Computed values

crystal  space group  method  result  expt.
MnRh  Pnma  DFT (r2SCAN)  maximum local moment m_max 3.77 Bohr magnetons; magnetization 0.00 T; magnitude of the spin polarisation of the Fermi-level density of states 0.0 %; energy gain of the FM state over the most stable alternative spin configuration -249 meV per magnetic atom  MnRh (tetragonal CuAu (L1_0) type, P4/mmm): ordered moment = 2.3 μB (for Mn, 77 K, neutron diffraction)
Cs3AgCl4  I-43m  hybrid DFT (HSE06)  theoretical bandgap 5.06 eV  -
ReMnGe3  P-4c2  DFT (r2SCAN)  maximum local moment m_max 2.94 Bohr magnetons; magnetization 0.30 T; magnitude of the spin polarisation of the Fermi-level density of states 100 %; energy gain of the FM state over the most stable alternative spin configuration 125 meV per magnetic atom  -
GdIr4Sn2  I4/mcm  DFT (PBE)  magnetic moment 0.99 μB per atom  -
K2PtSb2  Cmcm  DFT (r2SCAN)  magnetic moment 0.00 μB per atom  -
PaF5  I422  r2SCAN+rVV10  ΔHf -3.91 eV/atom  -
K2LiScBi2  Ibam  DFT (PBE)  mass density 4.36 g cm⁻³; energy relative to competing phases -71 meV atom⁻¹; cohesive energy 2.68 eV/atom  -
Ra3PtSn  Pnma  DFT (r2SCAN)  magnetic moment 0.00 μB per atom  -